Calculated properties

crystal & symmetry & functional & result \\
\hline
Nb2VW8 & C2/m & r2SCAN & electric field gradient V$_{zz}$ at Nb 2.54 ×10²¹ V/m²; asymmetry parameter η of the Nb EFG tensor 0.71; absolute value of the nuclear quadrupole coupling constant of niobium 19.7 MHz; highest Nb NQR frequency 3.14 MHz; electric field gradient V$_{zz}$ at V -0.47 ×10²¹ V/m²; asymmetry parameter η of the V EFG tensor 0.04 \\
sodium uranium titanium oxide NaUTiO$_5$ & C2/c, monoclinic & r2SCAN+U & electric field gradient V$_{zz}$ at Na -1.67 ×10²¹ V/m²; asymmetry parameter η of the Na EFG tensor 0.55; absolute value of the nuclear quadrupole coupling constant of sodium 4.21 MHz; highest Na NQR frequency 2.21 MHz; electric field gradient V$_{zz}$ at Ti 2.53 ×10²¹ V/m²; asymmetry parameter η of the Ti EFG tensor 0.61 \\
indium gallium neptunium iodide InGa$_2$NpI$_6$ & R3, rhombohedral & r2SCAN+U & electric field gradient V$_{zz}$ at In 0.60 ×10²¹ V/m²; asymmetry parameter η of the In EFG tensor 0.00; absolute value of the nuclear quadrupole coupling constant of indium 11.1 MHz; highest In NQR frequency 1.86 MHz \\
CuMnAm2O6 & P21/c & r2SCAN+U & electric field gradient V$_{zz}$ at Cu 13.0 ×10²¹ V/m²; asymmetry parameter η of the Cu EFG tensor 0.83; absolute value of the nuclear quadrupole coupling constant of copper 69.2 MHz; highest Cu NQR frequency 38.4 MHz; electric field gradient V$_{zz}$ at Mn -1.57 ×10²¹ V/m²; asymmetry parameter η of the Mn EFG tensor 0.46 \\
Li6Te2S & I4/mmm & r2SCAN & electric field gradient V$_{zz}$ at Te 5.63 ×10²¹ V/m²; asymmetry parameter η of the Te EFG tensor 0.00; electric field gradient V$_{zz}$ at S -2.36 ×10²¹ V/m²; asymmetry parameter η of the S EFG tensor 0.00; absolute value of the nuclear quadrupole coupling constant of sulfur 3.96 MHz; highest S NQR frequency 1.98 MHz \\
vacancy-ordered double perovskite Cs$_2$CrI$_6$ & - & r2SCAN+U+rVV10 & electric field gradient V$_{zz}$ at Cs 0.00 ×10²¹ V/m²; electric field gradient V$_{zz}$ at Cr -0.03 ×10²¹ V/m²; electric field gradient V$_{zz}$ at I 24.0 ×10²¹ V/m²; asymmetry parameter η of the I EFG tensor 0.00; absolute value of the nuclear quadrupole coupling constant of iodine 400 MHz; highest I NQR frequency 120 MHz \\
Ba2LaAg2TaO8 & P4/mmm & r2SCAN & electric field gradient V$_{zz}$ at La -1.94 ×10²¹ V/m²; asymmetry parameter η of the La EFG tensor 0.00; absolute value of the nuclear quadrupole coupling constant of lanthanum 9.65 MHz; highest La NQR frequency 2.07 MHz; electric field gradient V$_{zz}$ at Ta -53.3 ×10²¹ V/m²; asymmetry parameter η of the Ta EFG tensor 0.00 \\
Cs4NpS4 & I-42m & r2SCAN+rVV10 & electric field gradient V$_{zz}$ at Cs 6.38 ×10²¹ V/m²; asymmetry parameter η of the Cs EFG tensor 0.38; absolute value of the nuclear quadrupole coupling constant of cesium 0.529 MHz; highest Cs NQR frequency 0.112 MHz; electric field gradient V$_{zz}$ at S -3.44 ×10²¹ V/m²; asymmetry parameter η of the S EFG tensor 0.10 \\